Computed values

Task: estimate the HISS result for TaMo2Si6 (#21).
Answer: density of states within about 0.2 eV of the Fermi level 0.221 states/eV per atom